Computed values

HSE06 hybrid DFT gives YAl$_{2}$BN$_{4}$ (space group P2/m) a calculated smallest direct gap of 2.090 eV.

rev-vdW-DF2 predicts that TiPt2Se6 (space group C2/m) (on the lattice of ZrPt2Se6) (remark: doubtful: the gap is so narrow that the bands may be crossed or inverted) has a calculated smallest direct gap of 0.111 eV.